Simulation summary

Q: What does AM05 give for substitutional Bi on the Te site (Bi_Te) (site 2 of 3) in ordered ZnS0.25Te0.75 (#156) (1 of 12 replaced) (remark: doubtful: it includes the strain energy of another functional's geometry)?
A: The ΔE_sub is 1.86 eV.

Task: estimate the BEEF-vdW result for substitutional Ca on the Cu site (Ca_Cu) (site 1 of 2) in AsCu3Se4 (#121) (1 of 12 replaced).
Answer: D(E) averaged from about 0.4 eV below to about 0.4 eV above E_F 0.386 states/eV per atom

Task: estimate the DFT (r2SCAN) result for As3C4PTi2V6 (#8) (remark: doubtful: the average over energy may be far from the value at the Fermi level itself, and can even change the other way).
Answer: D(E) averaged from about 0.4 eV below to about 0.4 eV above E_F 0.410 states/eV per atom

Q: What does vdW-DF-cx give for substitutional Pb on the Sb site (Pb_Sb) (site 2 of 3) in Sb3ScSe3Te3 (#8) (1 of 9 replaced) (remark: doubtful)?
A: The total magnetic moment per cell is 0.026 Bohr magnetons and the largest single-site spin moment (m_max) is 0.002 Bohr magnetons.

Q: What does sX-LDA give for the (10-10) surface of CsMgI3 (P63/mmc) (21.1 Å film)?
A: The computed E_g is 3.72 eV.
Experiment gives bulk CsMgI3 (CsNiCl3 type, P63/mmc) a band gap of 4.8 eV (approximate value).

Task: estimate the DFT (PBEsol) result for Ru substituting for Ti in TiCu2Al (Fm-3m) (1 in 8).
Answer: D(E) averaged from about 0.4 eV below to about 0.4 eV above E_F 0.531 states/eV per atom

Task: estimate the HSE06+D3(BJ) result for BiIn3Sb2Te9 (#8) (remark: doubtful: it includes the strain energy of another functional's geometry).
Answer: E_form -0.24 eV atom⁻¹

Q: What does r²SCAN+rVV10+SOC give for a freestanding sheet of Hf2NbS8Zr (#6) (2L)?
A: The energy of cleavage is 0.34 J/m².

Task: estimate the MACE-MPA-0 (machine-learned potential) result for La3Mg4 (#139).
Answer: wavenumber of the lowest-lying optical phonon at the Brillouin zone centre (negative if imaginary) 42.93 cm^-1

Q: What does r²SCAN+D4 give for substitutional Ag on the Mg site (Ag_Mg) (site 1 of 2) in ordered Mg0.4Cd0.6S (#160) (1 of 8 replaced)?
A: The total magnetic moment per cell is 0.998 Bohr magnetons and the largest single-site spin moment (m_max) is 0.188 Bohr magnetons.

Q: What does DFT (PBEsol) give for the (110) face of Ag9Cu (#83) (4.5 Å thick film) (remark: doubtful: the k-mesh, or the interpolation on it, may be too coarse)?
A: The D(E) averaged from about 0.2 eV below to about 0.2 eV above E_F is 0.243 states/eV per atom.

Q: What does HSEsol give for the (110) face of Ga3RhSc4 (#123) (11.6 Å thick film)?
A: The work function Φ is 4.07 eV.

Task: estimate the hybrid DFT (HSE06) result for neutral Cu on the Ag site (Cu_Ag) in AgCuInY (#216) (32 atoms per supercell, pure elements as reference) (remark: doubtful: it includes the strain energy of another functional's geometry).
Answer: defect formation energy -0.07 eV

Task: estimate the DFT (r2SCAN) result for neutral Si on the Ir site (Si_Ir) in IrSi3U (#107) (25 atoms per supercell, pure elements as reference) (remark: doubtful).
Answer: defect formation energy 4.01 eV

Q: What does DFT (LDA) give for the (100) surface of Sr2Ca2SbBiO (I4mm) (4.8 Å film) (remark: doubtful: it includes the strain energy of another functional's geometry)?
A: The E_surf is 0.90 J/m².

Q: What does DFT (r2SCAN) give for AlMnNiRu (#216)?
A: The D(E) averaged from about 0.4 eV below to about 0.4 eV above E_F is 0.521 states/eV per atom, the spin polarisation near the Fermi level is 74.89 % and the largest single-site spin moment (m_max) is 3.485 Bohr magnetons.

Q: What does DFT (PBEsol) give for C3La2MoW (#8)?
A: The mean atomic volume is 16.0 Å³/atom.

Task: estimate the rMS-RPBEl result for Bi2S2Se (#71) (remark: doubtful: it includes the strain energy of another functional's geometry).
Answer: E_form -0.21 eV atom⁻¹

Task: estimate the DFT (r2SCAN) result for CoRh4 (#87).
Answer: a-axis lattice constant 5.932 Å, unit cell dimension c 3.789 Å, ρ_calc 11.72 g cm⁻³, mean NN distance 2.630 Å and smallest interatomic separation 2.628 Å

Task: estimate the DFT (PBEsol) result for Hg2Mg3SeTe4 (#8).
Answer: computed E_g 0.37 eV

Task: estimate the BEEF-vdW result for the (010) surface of NiB (Pnma) (8.9 Å film).
Answer: D(E) averaged from about 0.2 eV below to about 0.2 eV above E_F 0.383 states/eV per atom

Task: estimate the DFT (PBEsol) result for the (001) surface of CuWO4 (P21/c) (10.5 Å film) (remark: not the ground state; doubtful: two programs disagree under PBEsol).
Answer: E_surf 0.55 J/m²

Q: What does DFT (LDA) give for the (0001) face of AlCuW (#151) (10.6 Å thick film)?
A: The work function Φ is 4.61 eV.

Task: estimate the optB88-vdW result for Ag3Cu3Sb2Sn2 (#6) (remark: doubtful: it includes the strain energy of another functional's geometry).
Answer: E_form 0.20 eV atom⁻¹

Q: What does HSE12s give for the (110) face of CoRuY2 (#225) (14.1 Å thick film) (remark: doubtful: it includes the strain energy of another functional's geometry)?
A: The E_surf is 1.71 J/m².

Task: estimate the BEEF-vdW result for neutral Rh on the Au site (Rh_Au) (next to 2 Au and 6 Bi) in Au2Bi4Rh (#12) (28 atoms per supercell, pure elements as reference) (remark: doubtful: it includes the strain energy of another functional's geometry).
Answer: defect formation energy -0.12 eV

Q: What does rVV10 give for neutral Sn on the S site (Sn_S) (site 7 of 8) in HfPtS8Sn2 (#156) (36 atoms per supercell, pure elements as reference)?
A: The defect formation energy is 1.27 eV.

Q: What does DFT (PBEsol) give for a neutral Nb vacancy (V_Nb) (next to 12 Co and 4 Nb) in ordered Ta0.25Nb0.75Co2 (#156) (36 atoms per supercell, pure elements as reference)?
A: The defect formation energy is 2.42 eV.

Task: estimate the PET-OMat-S (machine-learned potential) result for the (11-20) face of Bi (#194) (10.7 Å thick film).
Answer: E_surf 0.27 J/m²
Measurements on Bi (phase not stated) find a mean surface energy of 0.501 J/m² (509 to 518 K).

Q: What does BEEF-vdW give for a neutral La-on-Cu antisite (8-fold site) in LaCu4Ga6 (P-6m2) (33-atom cell, from the pure elements) (remark: doubtful: it includes the strain energy of another functional's geometry)?
A: The defect formation energy is 2.70 eV.

Task: estimate the r²SCAN+D3(BJ) result for Hf2PtS2Se4 (Cm) (remark: doubtful).
Answer: harmonic average of the effective mass of holes over crystal directions 0.420 m_e

Q: What does MACE-MPA-0 (machine-learned potential) give for the (110) surface of Sc5ZrIn4 (P4/mmm) (9.3 Å film)?
A: The E_surf is 1.06 J/m².